Calculated properties

Compound & Space group & System & Theory & Remark & Result \\
\hline
trigonal Al$_{4}$Se$_{3}$S & P3m1 & - & PBE+D3(BJ) & without LO-TO splitting & highest optical phonon frequency at Γ 471 1/cm \\
trigonal HgCd$_{5}$Se$_{2}$Te$_{4}$ & P3m1 & keeping the HgZn$_{5}$Se$_{2}$Te$_{4}$ lattice & hybrid DFT (HSE06) & - & computed band gap E$_{g}$ 0.80 eV \\
hexagonal AlBN$_{2}$ & P$\bar{6}$m2 & - & rev-vdW-DF2 & - & enthalpy of formation -0.55 eV atom⁻¹ \\
cubic Al$_{4}$P$_{3}$N & P$\bar{4}$3m & - & DFT (r2SCAN) & - & average electron effective mass 0.26 m0 \\
NbMnC & Pnc2 & +3.6% uniaxial strain along [001] & DFT (r2SCAN) & - & DOS within ~0.4 eV of E$_{F}$ 0.451 states/eV per atom; spin polarisation near the Fermi level 4.86 %; largest on-site spin moment 2.507 Bohr magnetons \\
trigonal W$_{2}$SSe$_{3}$ & P$\bar{3}$m1 & ordering with P$\bar{3}$m1 symmetry, 5% of pairs unlike & PBE+D3(BJ) & - & ρ$_{calc}$ 9.161 g/cm³; mean nearest-neighbour distance 2.494 Å; unit-cell parameter a 3.248 Å; c-axis length 25.27 Å \\
orthorhombic WMo & Cmmm & under biaxial strain of +0.75% in the (010) plane & DFT (PBE) & - & DOS within ~0.2 eV of E$_{F}$ 0.543 states/eV per atom; average Fermi velocity 7.584 10⁵ m/s; mean in-plane stress (negative in compression) 3.405 GPa \\
monoclinic HfSSe & P2$_{1}$/m & -1.6% uniaxial strain parallel to [001] & GW (G₀W₀@PBE) & - & computed band gap E$_{g}$ 1.14 eV \\
trigonal GeTiO$_{4}$ & P$\bar{3}$m1 & +2.25% uniaxial strain parallel to [11$\bar{2}$0] & DFT (PBEsol) & - & computed band gap E$_{g}$ 2.91 eV \\
trigonal PbZnSSe & P3m1 & under an applied pressure of 6 GPa & GLLB-SC & - & average electron effective mass 0.80 m0 \\
rhombohedral SrMgSe$_{2}$ & R$\bar{3}$m & ε$_{biax}$ = -2.25% in the (0001) plane, all other strains zero & DFT (PBEsol) & - & mean nearest-neighbour distance 2.811 Å; minimum distance from Mg to its nearest neighbors 2.746 Å; distance from magnesium to the furthest atom in its first coordination sphere 2.746 Å \\
tetragonal SrMgS$_{2}$ & P4/mmm & - & DFT (r2SCAN) & - & average electron effective mass 0.23 m0 \\
tetragonal NiCuAl & I4mm & ε$_{biax}$ = +2% in the (100) plane, all other strains zero & DFT (PBEsol) & doubtful & mean in-plane stress (negative in compression) 6.005 GPa \\
tetragonal TaNbRu$_{6}$ & P4/mmm & - & TPSS & - & DOS within ~0.2 eV of E$_{F}$ 1.148 states/eV per atom \\
Fe2SbBr & R-3m & - & WC & - & DOS within ~0.2 eV of E$_{F}$ 1.307 states/eV per atom; average Fermi velocity 2.065 10⁵ m/s; spin polarisation near the Fermi level -60.17 %; largest on-site spin moment 2.372 Bohr magnetons \\
CdHgBr$_{4}$ & - & two-dimensional crystal, uniaxial strain of +1.6% in the sheet plane, transverse to the shortest primitive vector & DFT (r2SCAN) & - & electron affinity χ 4.81 eV \\